First-principles data

Within transition-state theory on ωB97M-V//r2SCAN+rVV10, Hf(NO3)4 adsorbed on SiOCH model surface of methylated a-SiO2 (2.8 Si-CH3/nm², 1.4 OH/nm²) (1.45 nm² cell, gas at 10 Pa) (remark: not checked against measurements; one patch of a glass that a learned potential made; the slab may have a lower form) is found to have a log10 θ_eq of the intact molecule at 250 °C, neglecting reactions of -5.6.

Within transition-state theory on optB88-vdW//r2SCAN+rVV10, dicarbonyl(methylcyclopentadienyl)(nitrosyl)molybdenum adsorbed on a full inhibitor layer of butanethiol (bound by BuSH → C4H9S* + ½ H2; 5.9 per nm²) on bare molybdenum(110) (1.54 nm² cell, gas at 10 Pa) (remark: not checked against measurements; with estimated vibrations) is found to have a log10 θ_eq of the intact molecule at 250 °C, neglecting reactions of -9.2.

Within transition-state theory on rev-vdW-DF2//r2SCAN+rVV10, (2,4-dimethylpentadienyl)(ethylcyclopentadienyl)ruthenium adsorbed on a full inhibitor layer of pyridine (bound by pyridine → C5H4N* + ½ H2; 4.5 per nm²), less one molecule per cell, on bare TiN(100) (1.78 nm² cell, gas at 10 Pa) (remark: not checked against measurements; its electronic state is in doubt; with estimated vibrations) is found to have a log10 θ_eq of the intact molecule at 250 °C, neglecting reactions of -10.0.

Mo(CO)6 adsorbed on a full inhibitor layer of 1,2,4-triazole (bound by triazole + NH2* → C2H2N3* + NH3; 3.4 per nm²) on a-Si3N4 surface bearing 4.3 NH2 groups and 4.3 NH groups per nm² (1.16 nm² cell, gas at 10 Pa) was studied in transition-state theory on optB88-vdW//r2SCAN+rVV10 (remark: not checked against measurements; one patch of a glass that a learned potential made; the slab has a lower form; with estimated vibrations), where its log10 θ_eq of the intact molecule at 250 °C, neglecting reactions equals -5.7.

Tricarbonyl(trimethylenemethane)ruthenium adsorbed on a full inhibitor layer of acetic acid (bound by AcOH + OH* → C2H3O2* + H2O; 6.7 per nm²), less one molecule per cell, on amorphous HfO2 with 6.7 OH per 100 Å² of surface (1.19 nm² cell, gas at 10 Pa) was studied in transition-state theory on rev-vdW-DF2//r2SCAN+rVV10 (remark: not checked against measurements; one patch of a glass that a learned potential made; with estimated vibrations), where its log10 θ_eq of the intact molecule at 250 °C, neglecting reactions equals -9.9.

(cyclopentadienyl)tris(dimethylamido)hafnium adsorbed on a full inhibitor layer of ethanethiol (bound by EtSH → C2H5S* + ½ H2; 6.1 per nm²), less one molecule per cell, on bare W(110) (1.48 nm² cell, gas at 10 Pa) was studied in transition-state theory on r2SCAN+rVV10 (remark: not checked against measurements; with estimated vibrations), where its log10 θ_eq of the intact molecule at 250 °C, neglecting reactions equals -10.3.

Within transition-state theory on optB88-vdW//r2SCAN+rVV10, methoxo(methyl)bis(methylcyclopentadienyl)hafnium adsorbed on a full inhibitor layer of acetic acid (bound by AcOH → C2H3O2* + ½ H2; 7.6 per nm²) on bare Ru(0001) (1.57 nm² cell, gas at 10 Pa) (remark: not checked against measurements; with estimated vibrations) is found to have a log10 θ_eq of the intact molecule at 250 °C, neglecting reactions of -8.1.

Within transition-state theory on optB88-vdW//r2SCAN+rVV10, MoF6 adsorbed on a full inhibitor layer of acetic acid (bound by AcOH + OH* → C2H3O2* + H2O; 5.4 per nm²), less one molecule per cell, on amorphous Al2O3 with 7.2 OH per 100 Å² of surface (1.11 nm² cell, gas at 10 Pa) (remark: not checked against measurements; one patch of a glass that a learned potential made; the reference layer relaxed to a lower form; the slab has a lower form; with estimated vibrations) is found to have a log10 θ_eq of the intact molecule at 400 °C, neglecting reactions of -7.4.

Trimethylaluminium adsorbed on a full inhibitor layer of butanethiol (bound by BuSH → C4H9S* + ½ H2; 6.1 per nm²), less one molecule per cell, on bare copper(111) (1.48 nm² cell, gas at 10 Pa) was studied in transition-state theory on optB88-vdW//r2SCAN+rVV10 (remark: not checked against measurements; with estimated vibrations), where its log10 θ_eq of the intact molecule at 250 °C, neglecting reactions equals -7.6.

Within transition-state theory on r2SCAN+rVV10, HfCl4 adsorbed on a full inhibitor layer of butanethiol (bound by BuSH → C4H9S* + H*; 5.1 per nm²) on pristine C54-TiSi2(001) (1.57 nm² cell, gas at 10 Pa) (remark: not checked against measurements; the slab has a lower form; with estimated vibrations) is found to have a log10 θ_eq of the intact molecule at 250 °C, neglecting reactions of -9.6.

Within transition-state theory on HSE06-D3(BJ)//r2SCAN+rVV10, AsH3 adsorbed on amorphous Si2N2O with 1.7 NH2, 3.4 OH and 3.4 NH per nm² (1.18 nm² cell, gas at 10 Pa) (remark: not checked against measurements; one patch of a glass that a learned potential made; the slab has a lower form) is found to have a log10 θ_eq of the intact molecule at 250 °C, neglecting reactions of -7.6.